thermal ALD of Ru on Ru(10-15) from Ru(EtCp)(dmpd), then O2, doses: 10 Pa for 2 s then 100 Pa for 10 s, with 5 s purges, dmpd: 2,4-dimethylpentadienyl
functional: a mean-field microkinetic model on RPBE//rev-vdW-DF2 (worse than guessing on published processes)
remark: this model missed its lab check; every site acts as a step edge in the model; the precursor already loosens a ligand as it lands; the model has no sink for the precursor's carbon, so any that stays limits growth; saturation is unsure, as dense layers rebuild the surface
minimum ALD-window substrate temperature (50–400 °C scanned): 175 °C